Computed values

hexagonal Sc6ZnBi2 (P-62m, hexagonal), (10-10) surface, t_film = 20.2 Å / r2SCAN / work function: 3.39 eV
orthorhombic SrPd2Al (Pmmn, orthorhombic) / HSE06 / density of states within about 0.2 eV of the Fermi level: 0.264 states/eV per atom
monoclinic YSc5InN7 (Cm, monoclinic) / HSE06 / calculated widest gap near the Fermi level: 1.574 eV / calculated gap between filled and empty levels: 1.574 eV
tetragonal Hf2CrSi2 (P4/mbm, tetragonal), Ti atom occupying a Cr lattice site, site fraction 1/6 / r2SCAN / lattice constant a: 6.513 Å / lattice constant c: 3.796 Å / mean distance from the doped site to its 4 nearest neighbours: 2.591 Å / change in volume per atom: 1.264 %